anatase TiO2 co-doped with 1 Lu substituting for Ti and 1 interstitial H per 16 formula units, lowest arrangement found, stress-free, space group Pm, the ideal anatase cell's axes a ≤ b / PBEsol on r2SCAN+rVV10 geometries (remark: not checked against measurements) / avg. O Born effective charge (BEC, aa component) -3.17 e / average Born effective charge of O along the b axis -3.08 e / mean oxygen Born dynamical charge along c -2.76 e / avg. H Born effective charge (BEC, aa component) 0.66 e / average Born effective charge of H along the b axis 0.51 e / mean hydrogen Born dynamical charge along c 0.40 e